- GeSi13 (R3m): DFT (LDA) directionally averaged hole effective mass (harmonic mean) 0.215 m_0
- Al3PAs2 (I-4m2): DFT (LDA) directionally averaged hole effective mass (harmonic mean) 0.264 m_0
- BaAs2P (C2/m): LMBJ directionally averaged hole effective mass (harmonic mean) 0.664 m_0
- BaTlO6I (P312): WC (remark: doubtful) directionally averaged hole effective mass (harmonic mean) 5.842 m_0
- ordered Mg0.2Zn0.8Se0.6Te0.4 (R3m): PBEsol+D3 directionally averaged hole effective mass (harmonic mean) 0.326 m_0
- Ba3ZnO4 (R-3c): DFT-PBEsol directionally averaged hole effective mass (harmonic mean) 0.990 m_0, Voigt–Reuss–Hill shear modulus 34.21 GPa, E_VRH 89.66 GPa, elastic stiffness coefficient c11 141.0 GPa, elastic stiffness coefficient c12 61.33 GPa, elastic stiffness coefficient c13 52.59 GPa
- LuH2I (R-3m): optPBE-vdW directionally averaged hole effective mass (harmonic mean) 0.452 m_0, Voigt–Reuss–Hill shear modulus 18.95 GPa, E_VRH 48.03 GPa, elastic stiffness coefficient c11 114.9 GPa, elastic stiffness coefficient c12 32.33 GPa
- Al4BAs5 (R3m): TM directionally averaged hole effective mass (harmonic mean) 0.211 m_0
- ordered Ba0.5Sr0.5W0.5Mo0.5O4 (I-4): mBJ (remark: doubtful) directionally averaged hole effective mass (harmonic mean) 3.158 m_0
- RbLiMg3O4 (Cm): DFT (LDA) (remark: doubtful) directionally averaged hole effective mass (harmonic mean) 1.490 m_0
- ordered In0.5Al0.5Te (C2/m): DFT-PBEsol directionally averaged hole effective mass (harmonic mean) 0.534 m_0
- ordered In0.5Ga1.5Te5 (Cm): r2SCAN+D3(BJ) (remark: doubtful) directionally averaged hole effective mass (harmonic mean) 0.431 m_0
- Cu2SiS2Se (Imm2): v2-sregTM (remark: doubtful) directionally averaged hole effective mass (harmonic mean) 1.123 m_0
- Sr2SeH2 (P-3m1): DFT-PBEsol directionally averaged hole effective mass (harmonic mean) 0.516 m_0, Voigt–Reuss–Hill shear modulus 26.17 GPa, E_VRH 64.58 GPa, elastic stiffness coefficient c11 70.19 GPa, elastic stiffness coefficient c12 20.49 GPa
- Cd2HfSnO6 (R3): BEEF-vdW directionally averaged hole effective mass (harmonic mean) 2.597 m_0
- ordered ZnS0.8Te0.2 (I-4m2): rev-vdW-DF2 directionally averaged hole effective mass (harmonic mean) 0.470 m_0, Voigt–Reuss–Hill shear modulus 28.37 GPa, E_VRH 74.40 GPa, elastic stiffness coefficient c11 113.8 GPa, elastic stiffness coefficient c12 32.05 GPa
- NaCl2F (P4/mmm): TASK directionally averaged hole effective mass (harmonic mean) 1.717 m_0
- Ca3SnSe4 (Cmmm): TM directionally averaged hole effective mass (harmonic mean) 0.784 m_0
- SrBe2As2 (I4/mmm): DFT-PBEsol directionally averaged hole effective mass (harmonic mean) 0.159 m_0
- MgCdZnS3 (Cm): PBEsol+U directionally averaged hole effective mass (harmonic mean) 0.467 m_0
- BaSrIrNiO6 (F-43m): DFT-r2SCAN (remark: doubtful) directionally averaged hole effective mass (harmonic mean) 1.922 m_0
- RhSc3S6 (R-3): DFT-HSE06 directionally averaged hole effective mass (harmonic mean) 0.463 m_0
- Sc3BiSe4Cl4 (Cm): HSE06+D3(BJ) directionally averaged hole effective mass (harmonic mean) 1.990 m_0, ΔH_mix relative to BiSeCl (P63mc) and ScSeCl (P63mc) -1.682 meV per atom
- ordered In0.25Al0.75Sb (P-4m2), same cell size and shape as GaAl3Sb4: DFT (LDA) directionally averaged hole effective mass (harmonic mean) 0.165 m_0